DFT results

ferroelectric orthorhombic HfO2, strontium–tantalum complex (Sr_Hf–Ta_Hf), charge -2, spin 1/2, about C1 symmetry, nucleus: Hf with 7 O at 1.95 to 2.28 Å, 3.96 Å from the atom with the most spin by r²SCAN on HSE06 geometries (remark: hardly checked against measurements for such a metal; the electron may be partly the host's own; the isotropic part lacks core polarization) => ¹⁷⁷Hf Fermi contact hyperfine interaction 6.45 MHz, dipolar ¹⁷⁷Hf hyperfine coupling constant T (A∥ = a_iso + 2T) 0.46 MHz